Crystal, Space group, Theory, Hole effective mass mh* harmonically averaged over directions [m₀]
Ga2AlNAs2, I-4m2, r²SCAN, 0.154